Computed values

Calculations on SrMnSO6 in P312 with r²SCAN yield a C33 of 170.8 GPa, a C44 of 50.62 GPa, a maximum local spin moment of 2.594 μB, a VRH Poisson's ratio of 0.286, a polycrystalline longitudinal elastic wave velocity vl of 7.164 km/s and a transverse acoustic velocity vT in polycrystalline form of 3.919 km/s.

With GGA-PBEsol, we obtain for La2TiZnSb2O2 in P-4m2 a C33 of 86.52 GPa, a C44 of 35.39 GPa, a VRH Poisson's ratio of 0.285, a polycrystalline longitudinal elastic wave velocity vl of 4.325 km/s, a transverse acoustic velocity vT in polycrystalline form of 2.373 km/s and a Debye temperature (elastic) of 286.6 K.

With GGA-PBEsol, we obtain for LuTaN2 in P63/mmc a C33 of 544.9 GPa, a C44 of 201.1 GPa, a VRH Poisson's ratio of 0.217, a polycrystalline longitudinal elastic wave velocity vl of 6.193 km/s, a transverse acoustic velocity vT in polycrystalline form of 3.724 km/s and a Debye temperature (elastic) of 545.0 K.

Calculations on Lu2AsTe in P63/mmc (on the lattice of Sc2AsTe) with GGA-PBEsol yield a C33 of 182.4 GPa, a C44 of 106.6 GPa, a VRH Poisson's ratio of 0.273, a polycrystalline longitudinal elastic wave velocity vl of 4.392 km/s, a transverse acoustic velocity vT in polycrystalline form of 2.456 km/s and a Debye temperature (elastic) of 290.5 K.

With rev-vdW-DF2, we obtain for Si2Se3 in P-31m a C33 of 40.82 GPa, a C44 of 7.33 GPa and a VRH Poisson's ratio of 0.300.

Calculations on Ba3La6CoIr2 in P-31m with GGA-PBEsol yield a C33 of 28.19 GPa, a C44 of 8.19 GPa, a VRH Poisson's ratio of 0.298, a polycrystalline longitudinal elastic wave velocity vl of 2.423 km/s, a transverse acoustic velocity vT in polycrystalline form of 1.299 km/s and a Debye temperature (elastic) of 130.0 K.

Calculations on RbBeAs in P63/mmc (same cell size and shape as RbBeP) with GGA-PBEsol yield a C33 of 95.14 GPa, a C44 of 21.50 GPa, a VRH Poisson's ratio of 0.246, a polycrystalline longitudinal elastic wave velocity vl of 4.952 km/s, a transverse acoustic velocity vT in polycrystalline form of 2.873 km/s and a Debye temperature (elastic) of 339.4 K.

Calculations on Cs2SnBr4I2 in I4/mmm with BEEF-vdW yield a C33 of 11.68 GPa, a C44 of 6.31 GPa, a VRH Poisson's ratio of 0.285, a polycrystalline longitudinal elastic wave velocity vl of 1.940 km/s, a transverse acoustic velocity vT in polycrystalline form of 1.063 km/s and a Debye temperature (elastic) of 99.98 K.